Calculations on YMgPd2 [Fm-3m] with r2SCAN, for the best-conducting or the mean polarisation (remark: above a zero of ε1 at 2.80 eV that is too damped to count) yield a ħω_p of the lowest plasmon (most conductive polarisation or polarisation average) of 11.35 eV.
With r2SCAN+rVV10, for the best-conducting or the mean polarisation, we obtain for LuCd2 [P6/mmm] (wavelength: 830, thickness: 10) a ħω_p of the lowest plasmon (most conductive polarisation or polarisation average) of 5.30 eV.
With r2SCAN, for the best-conducting or the mean polarisation, we obtain for Zr5In2C3 [R-3m] a ħω_p of the lowest plasmon (most conductive polarisation or polarisation average) of 15.84 eV.
With r2SCAN, for the best-conducting or the mean polarisation, we obtain for KAuCd4As2 [R-3m] (wavelength: 633, thickness: 10) a ħω_p of the lowest plasmon (most conductive polarisation or polarisation average) of 9.01 eV and a photon energy at which the interband ε2 reaches 1 for the best-conducting or the mean polarization of 0.50 eV.
Calculations on YSb3 [Pm-3m] with r2SCAN, for the best-conducting or the mean polarisation yield a ħω_p of the lowest plasmon (most conductive polarisation or polarisation average) of 15.24 eV.
Calculations on Li3B2H [Cmcm] (wavelength: 633, thickness: 10) with PBE, for the best-conducting or the mean polarisation yield a ħω_p of the lowest plasmon (most conductive polarisation or polarisation average) of 7.66 eV.
Calculations on Y2MgGe2 [P4/mbm] (wavelength: 633, thickness: 10) with PBE, for the best-conducting or the mean polarisation yield a ħω_p of the lowest plasmon (most conductive polarisation or polarisation average) of 14.02 eV.
With PBEsol, for the best-conducting or the mean polarisation, we obtain for BaPd2Al2 [P4/nmm] (wavelength: 532, thickness: 10) a ħω_p of the lowest plasmon (most conductive polarisation or polarisation average) of 11.35 eV.
With r2SCAN+rVV10, for the best-conducting or the mean polarisation, we obtain for CsCl-type lead monotelluride (remark: above a zero of ε1 at 0.99 eV that is too damped to count) a ħω_p of the lowest plasmon (most conductive polarisation or polarisation average) of 15.10 eV.
Calculations on Pd6SiP [Amm2] with r2SCAN, for the best-conducting or the mean polarisation yield a ħω_p of the lowest plasmon (most conductive polarisation or polarisation average) of 18.18 eV.
With r2SCAN, for the best-conducting or the mean polarisation, we obtain for Li2NiGe3 [P6_3/mmc] (wavelength: 155, thickness: 10) (remark: above a zero of ε1 at 0.56 eV that is too damped to count) a ħω_p of the lowest plasmon (most conductive polarisation or polarisation average) of 16.12 eV.
Calculations on Zr6RuSb2 [P-62m] (wavelength: 633, thickness: 10) with r2SCAN, for the best-conducting or the mean polarisation (remark: above a zero of ε1 at 2.89 eV that is too damped to count) yield a ħω_p of the lowest plasmon (most conductive polarisation or polarisation average) of 17.64 eV.